{"compound": "AlV2O4", "space_group": "Fd-3m", "system": "started as Fd-3m", "method": "DFT-r2SCAN", "total magnetic moment per atom [μB per atom]": 0.71}
{"compound": "In2GaP3", "space_group": "Imm2", "system": "-0.8% [010] uniaxial strain", "method": "HSE06@PBE", "calculated minimum vertical band gap [eV]": 1.659}